First-principles data

- a-InGaZnO4, O atom (bonded to 2 In and 1 Ga; 3.64 Å from the defect) at interstitial H (charge -1; as H on metal; nearest metals In at 1.7 Å, Ga at 1.9 Å, Ga at 2.9 Å, In at 3.4 Å and In at 3.5 Å): HSE06 on r²SCAN geometries (remark: such values missed their lab check; a learned potential made the glass; usually not the lowest form at this charge; the sign means little, as η is near 1) ¹⁷O NMR quadrupolar coupling parameter C_Q 4.48 MHz
- amorphous mixed oxide of indium, gallium and zinc in the atomic proportions 1:1:4, O atom (bonded to 4 Zn; 3.50 Å from the defect) at an O vacancy holding two H (charge +2; as one H on metal and a hydroxyl; the missing O was bonded to 1 In and 3 Zn; nearest metals Zn at 1.9 Å, Zn at 2.0 Å, Zn at 2.4 Å, In at 2.6 Å and Ga at 3.1 Å): HSE06 on r²SCAN geometries (remark: such values missed their lab check; a learned potential made the glass) ¹⁷O NMR quadrupolar coupling parameter C_Q -3.67 MHz
- an extra Rh atom in amorphous Ru70Ta30, relaxed from the largest voids, mean over sites: r2SCAN meta-GGA (remark: this method missed its lab check; a learned potential made the glass; other atoms move most in some hops; single hops understate the barrier to diffusion) lowest single-hop migration barrier 1.76 eV
- amorphous SiO2 with 4.1 OH per nm², reaction [C2H3O2]* + WF6 → F* + [C2H3O2]WF5 at a full inhibitor layer of acetic acid (bound by AcOH + OH* → C2H3O2* + H2O; 3.4 per nm²), 1.45 nm² cell: optB88-vdW//r²SCAN+rVV10 (remark: not checked against measurements; one patch of a glass that a learned potential made; the slab has a lower form) energy of the adsorbed products relative to the separated reactants -1.05 eV, ΔE, separated reactants → separated products 0.18 eV